Calculated properties

## first transition state in the aqueous oxidation of the Si-H bond of Si(OSiH3)(SiH3)2-H (a cluster model of silicon's native oxide) by peracetic acid, 3 further explicit waters, etchant at 1 mol/L, multistep oxidation; at this point: Si-O forms and 2 H transfers
ωB97M-V/SMD//B3LYP-D4 results
Wiberg bond index (WBI) for the Si-H bond to the departing group: 0.89
intrinsic atomic orbital partial charge on the central silicon atom: 0.70 e
leaving H atom charge (IAO): -0.16 e
Wiberg bond index of the forming Si–O bond: 0.29

## alpha-Al2O3 in R-3c, Ag on Al's site, in its lowest form at each charge
DD-r2SCAN results
remark: not checked against measurements
(-/2-) defect level above the top of the valence band: 4.80 eV
pressure dependence of the (-1/-2) level above E_V, d(E_T − E_V)/dP: 21 meV/GPa
pressure coefficient of the energy separation from the (-1/-2) level up to the CBM: 29 meV/GPa

## the aqueous cleavage of the Ga-O bond of Ga(OH)2(H2O)-OGa(OH)2(H2O) (a cluster model of Ga2O3) by oxalic acid, 3 further explicit waters, etchant at 1 mol/L, a path on which the metal first binds the new group
ωB97M-V/C-PCM//B3LYP-D4 results
remark: this method missed its lab check; includes the metal's uptake of water; the metal may hold too few waters; forms with a further bridge, which can be much lower, were left out
ΔG(separated reactants → reactant complex) at 25 °C: 5.7 kJ/mol
G_rel of the 1st TS (forming Ga–O bond, 25 °C, zero at separated reactants): 11.4 kJ/mol
free-energy difference at 25 °C (first intermediate, with the bond intact and a non-water entering group attached to the metal, minus separated reactants): -34.6 kJ/mol
Gibbs free energy of the second intermediate (bond intact, new non-water ligand on the metal) relative to the separated reactants at 25 °C: -85.7 kJ/mol
ΔG(isolated reactants → TS3) at 25 °C with Ga-O bond breaking and H transfer in TS3: -22.0 kJ/mol
ΔG of the product complex vs. separated reactants (25 °C): -56.5 kJ/mol

## gaseous PdH, name: palladium monohydride
ωB97X-D3(BJ) results
Hirshfeld atomic charge of Pd: 0.19 e
Hirshfeld atomic charge of H: -0.19 e
unpaired spin population on palladium from Hirshfeld analysis: 0.85
unpaired spin population on hydrogen from Hirshfeld analysis: 0.15